DFT results

## magnesium nickel phosphide (MgNi2P) (Pnma, #62)
DFT-PBE results
density of states within about 0.4 eV of the Fermi level: 0.387 states/eV per atom

## hafnium zirconium nitride (HfZr5N6) (P2/m, #10)
DFT-PBEsol results
density of states within about 0.4 eV of the Fermi level: 0.315 states/eV per atom
shear modulus (Hill average): 159.9 GPa
Young's modulus (Hill average): 400.9 GPa

## AlB3N3P (Cm, #8)
PBE+D3(BJ) results
density of states within about 0.4 eV of the Fermi level: 0.115 states/eV per atom

## Si6C5Ge (Cm)
revTPSS results
density of states within about 0.4 eV of the Fermi level: 0.082 states/eV per atom

## AgVS2 (C2/m), on the lattice of AgCrS2
DFT-PBEsol results
density of states within about 0.4 eV of the Fermi level: 0.649 states/eV per atom
largest spin moment on one atom: 1.209 μB

## Cu2Cd5 intermetallic (P63/mmc, #194)
DFT-PBE results
density of states within about 0.4 eV of the Fermi level: 0.257 states/eV per atom

## LiCu3Sn2 intermetallic (P-3m1, #164)
revTPSS results
density of states within about 0.4 eV of the Fermi level: 0.373 states/eV per atom

## zirconium copper selenide (Zr2CuSe4) (Fd-3m, #227)
GFN1-xTB (tight binding) results
density of states within about 0.4 eV of the Fermi level: 0.864 states/eV per atom
shear modulus (Hill average): 22.24 GPa
Young's modulus (Hill average): 60.34 GPa
elastic constant C11: 94.35 GPa
elastic constant C12: 57.94 GPa
elastic constant C44: 25.43 GPa

## calcium chromium sulfide (CaCr4S8) (R-3m, #166), spin-unpolarized
DFT (LDA) results
remark: doubtful
density of states within about 0.4 eV of the Fermi level: 0.914 states/eV per atom

## scandium tantalum indium carbide (ScTaInC) (P3m1, #156), 17% unlike-species pairs, P3m1 ordering
DFT-PBEsol results
density of states within about 0.4 eV of the Fermi level: 0.377 states/eV per atom
energy relative to the P-6m2 order: 42.27 meV/atom

## tin silicide (SnSi11) (P3m1, #156), using the GeSi11 cell parameters
DFT-PBEsol results
density of states within about 0.4 eV of the Fermi level: 0.084 states/eV per atom

## niobium carbide (Nb2C) (Pnma, #62), under biaxial strain of +2.25% in the (001) plane
DFT (LDA) results
density of states within about 0.4 eV of the Fermi level: 0.502 states/eV per atom

## γ′-CFe4, spin-unpolarized
DFT (r2SCAN) results
density of states within about 0.4 eV of the Fermi level: 2.027 states/eV per atom

## MoS2Se2Sn (P3m1, #156)
DFT (LDA) results
density of states within about 0.4 eV of the Fermi level: 0.219 states/eV per atom

## TaW2Co8Ni intermetallic (Pmm2, #25)
DFT (r2SCAN) results
density of states within about 0.4 eV of the Fermi level: 0.482 states/eV per atom
spin polarisation near the Fermi level: -19.86 %
largest spin moment on one atom: 0.669 μB

## zirconium germanide (ZrGe) (Cmcm, #63)
DFT-PBE results
density of states within about 0.4 eV of the Fermi level: 0.406 states/eV per atom